With r2SCAN ΔSCF on r2SCAN+rVV10 geometries, we obtain for a surface Ru atom (bonded to 9 Ru, and to O of the adsorbate; level with the adsorbate-free surface's top heavy atom) beside reacted SOCl2 (split into OS (on Ru) and 2 × Cl (on Ru)) on bare Ru(0001) (coverage 0.99 per nm²) (remark: other products may be lower) a Ru 3d5/2 core-electron binding energy (CEBE) from EF on a scale anchored to one measured line of 279.92 eV, a XPS chemical shift of Ru 3d5/2 from the substrate component of -0.08 eV, an initial-state part of BE(Ru 3d5/2) − BE(substrate Ru 3d5/2) of -0.01 eV and a final-state term of ΔEB(Ru 3d5/2) relative to the substrate peak of -0.07 eV.